freestanding (101)-oriented ZrO2 thin film 8 cation layers thick, cut from the ferroelectric orthorhombic Pca2_1 phase, polar axis c, at -1.5% biaxial strain, bare, faces named by its polarization as cut; r2SCAN+rVV10 (remark: not checked against measurements; the film left that phase as it relaxed, and what it became depends on the search); mean Bader charge of the cations in cation layer 7 from the face the polarization points toward 2.65 e; mean Bader charge of the cations in cation layer 8 from the face the polarization points toward 2.60 e